the gas-phase dissociation InH2(SMe) → InH2 + SMe was studied in ωB97M-V//ωB97X-D3(BJ) (remark: not checked against measurements), where its bond dissociation energy at 0 K equals 3.10 eV. the Rh(C2H4)2Cp/O2/H2 thermal ALD process for Rh on Rh(211) (doses: 10 Pa for 2 s then 100 Pa for 10 s then 100 Pa for 10 s, with 5 s purges) was studied in a mean-field microkinetic model on RPBE//rev-vdW-DF2 (worse than guessing on published processes) (remark: this model missed its lab check; every site acts as a step edge in the model; the precursor already loosens a ligand as it lands; the model has no sink for the precursor's carbon, so any that stays limits growth; no sign that the precursor is stable; saturation is unsure, as dense layers rebuild the surface; near this end, the outcome rests on a by-product's vapour pressure, which is very unsure), where its highest temperature of the ALD window (scanned from 50 to 400 °C) equals 350 °C. The removal of one surface atom as SiF3(g) on initially bare Si0.5Ge0.5(100), with buckled dimers (p(2×2)), after adsorbing 6.5 HF per nm² (1.23 nm² cell) was studied in r²SCAN+rVV10 (remark: not checked against measurements; a rebuilt layer, which a real surface needn't reach; an upper bound; one random arrangement of the alloy), where its removal energy (at the easiest site found, with any ligands taken from the surface) equals 2.74 eV. The initial uptake of MoO2Cl2 after the inhibitor phenol (100 Pa; a full layer wherever it stays) on bare Mo(110) versus amorphous Si3N4 with 4.3 NH2 and 4.3 NH per nm² (precursor at 10 Pa) was studied in transition-state theory on optB88-vdW//r²SCAN+rVV10 (no better than guessing on published processes) (remark: r2SCAN+rVV10 missed its lab check on sticking probabilities; first steps on ideal surfaces, not a film's selectivity; one patch of a glass that a learned potential made; the limits are for a further step that takes 1 s or no time; the slab has a lower form; this approach missed its lab check on selectivity; uptake on Mo(110) is rough), where its lower limit of log10 of the uptake rate on Mo(110) over that on Si3N4 (250 °C) equals -6.4 and its upper limit of log10 of the uptake rate on Mo(110) over that on Si3N4 (250 °C) equals 1.5.